Calculated properties

HISS gives tetragonal Sr<sub>2</sub>Mn<sub>2</sub>OTe<sub>2</sub>F<sub>2</sub> in I4/mmm, no. 139 an electron effective mass m* of 0.53 m_e.